AlN, antimony-for-nitrogen substitution, charge +3, spin 3/2, about C3v symmetry, nucleus: N with 4 Al at 1.82 to 1.91 Å, 3.42 Å from the atom with the most spin, mean of 3 alike by HSE06 (remark: the ground state is unsure) -> isotropic ¹⁴N hyperfine coupling a 1.99 MHz, axial ¹⁴N hyperfine coupling b (A∥ = a + 2b) 0.97 MHz, quadrupole coupling eQVzz/h of ¹⁴N 0.26 MHz, field-gradient asymmetry η 0.45, net spin on the atom (in its Voronoi cell) 0.052 electrons, net s spin on the atom (in its PAW sphere) 0.003 electrons